Al2Te2ClBr (space group Cm) was studied in revM06, where its computed smallest direct gap equals 4.559 eV.
A 2D sheet of ordered GeSe0.5Te0.5 (-1.5% uniaxial strain along the shortest lattice vector) was studied in HSE12s, where its computed smallest direct gap equals 0.960 eV and its hole mass (harmonic mean over directions) equals 0.100 m_e.
Within AM05, Cd3MgS2Te2 (space group R3m) is found to have a computed smallest direct gap of 0.165 eV.
La2SeO5 (space group Aem2) was studied in DFT-PBEsol, where its computed smallest direct gap equals 3.507 eV.